First-principles data

solid Ga2(C2H6NO)2(Me)4 (C2H6NO has SMILES CN(C)[O-]), molecular crystal, SG P21/c, 2 f.u./primitive cell; rev-vdW-DF2; ρ 1.558 g/cc; lattice parameter (unique axis) 8.605 Å; lowest optical phonon frequency at q = 0 31 cm-1